Simulation summary

Task: estimate the SevenNet-0 (machine-learned potential) result for CoCu [P2/m].
Answer: Voigt–Reuss–Hill shear modulus 47.22 GPa, Young's modulus (Voigt–Reuss–Hill average) 129.2 GPa, Poisson's ratio from the Hill-averaged bulk and shear moduli 0.369, polycrystalline longitudinal sound velocity 5.040 km s⁻¹, transverse wave speed c_T in a polycrystalline solid 2.299 km s⁻¹ and θ_D from elastic constants 342.9 K

Task: estimate the SevenNet-0+D3(BJ) (machine-learned potential) result for rhombohedral MoSeTe [R3m, No. 160].
Answer: volume per atom 22.3 Å^3/atom

Task: estimate the PBEsol result for In at the Cd position in tetragonal SnCdSe2 [P4/mmm, No. 123] (substitution level 1/8).
Answer: substitution energy -0.05 eV

Q: What does WC give for a tetragonal AgCuZn2(110) slab [P4/mmm, No. 123] (film 8.5 angstroms in thickness)?
A: The specific surface energy is 1.55 J m-2.